DFT results

Crystal & Symmetry & Case & Method & Remark & max. atomic spin moment m$_s$ [Bohr magnetons] \\
\hline
monoclinic CaMnF$_6$ & #12 & (010) surface plane, 14.3-Å-thick slab & r²SCAN & - & 2.564 \\
trigonal LiSrCuF$_6$ & #149 & - & LDA+U & - & 1.111 \\
KAgRuCl6 & P312 & - & LDA & - & 1.198 \\
cubic HfV$_2$O$_7$ & #205 & C dopant on an O site (next to 2 V), 1 of 28 replaced & GGA-PBEsol & doubtful: two programs disagree under PBEsol & 0.884 \\